When Sc_Hf–Si_Hf in HfZrO4 (space group Pc, #7) (polar orthorhombic phase, Hf and Zr in alternate (001) planes, charge 0, spin 1/2, about C1 symmetry, nucleus: Zr with 7 O at 2.01 to 2.50 Å, 2.5 Å from the atom with the most spin) is calculated with DD-PBE0 on HSE06 geometries (remark: a lower, rearranged state exists; the isotropic part lacks core polarization), the ⁹¹Zr anisotropic hyperfine coupling constant b (A∥ = a + 2b) is -0.37 MHz.

We ran r2SCAN on HSE06 geometries on Cl on O's site next to interstitial H in monoclinic ZrO2 (space group P21/c) (charge +1, spin 1/2, on the O site with 3 Zr at a mean 2.09 Å, about C1 symmetry, nucleus: Zr with 6 O at 2.11 to 2.27 Å and 1 Cl at 2.44 Å, with the most spin) (remark: hardly checked against measurements for such a metal; this charge is never the stable one; the orbital term is left out, and may be large; the isotropic part lacks core polarization; in a test radical the isotropic part was over 25% off the all-electron value) and found that its ⁹¹Zr anisotropic hyperfine coupling constant b (A∥ = a + 2b) is 10.1 MHz.